formula; space group; system; theory; result
antiperovskite Sr3SnO; Pm-3m; -2.4% biaxial strain in the (001) plane; LDA; "E_strain 12.37 meV per atom; direction-averaged in-plane stress σ_ip (positive for tension) -3.360 GPa"
Ru2Al3; I4/mmm; uniaxial [100] strain of +2%, laterally clamped; PET-OMat-S (machine-learned potential); "E_strain 4.713 meV per atom; stress along the uniaxial loading direction (positive for tension) 5.388 GPa"